Computed values

Co2PtSi6 [P-3m1] | PBEsol | calculated band gap 0.00 eV